Computed values

formula & symmetry & method & result \\
\hline
12R-FeBaO3 & - & r²SCAN & energy of formation -2.3 eV/atom \\
ZrSc2BaSe6 & No. 148 & r²SCAN+rVV10 & density 4.36 g/cm³; energy above competing phases 30 meV/atom; cohesive energy 5.23 eV/atom \\
W4TiC5 & No. 166 & r²SCAN & shear modulus 254 GPa; Young's modulus 621 GPa \\
N3S4Br & No. 63 & r²SCAN+D4 & energy of formation 0.4 eV/atom \\